DFT results

| crystal | space group | method | result |
|---|---|---|---|
| TiOF2 | Cmcm | DFT-HSE06 | calculated direct gap E_g^dir 4.16 eV |
| Sr2Ca2InSb | P2_1/m | DFT-HSE06 | calculated direct gap E_g^dir 0.06 eV |
| LaBr3(ClO2)2 | P2/m | DFT-HSE06 | calculated direct gap E_g^dir 1.57 eV |
| CaTiN2 | P4/nmm | DFT-HSE06 | calculated direct gap E_g^dir 1.98 eV; theoretical density 3.60 g/cc; E_hull (compound itself excluded from the hull) -102 meV per atom |
| Ca2MgWO6 | R3 | DFT-r2SCAN | calculated direct gap E_g^dir 3.83 eV |
| matlockite-type BaHBr | - | DFT-HSE06 | calculated direct gap E_g^dir 4.18 eV |
| RaInPbH | Pmn2_1 | DFT-HSE06 | calculated direct gap E_g^dir 0.31 eV |
| ZnGaGeP3 | Cm | DFT-HSE06 | calculated direct gap E_g^dir 1.49 eV; theoretical density 4.11 g/cc; E_hull (compound itself excluded from the hull) 16 meV per atom |